Computed values

Co5Si3 [P63/mcm], double counting: fixed, bands: pbesol, kelvin: 600 / PBEsol+DMFT at 600 K with a fixed double counting / magnetic-ion character at the poorer band edge in DMFT, set to 0 if gapless or if a wide band determines the gap 0.00 %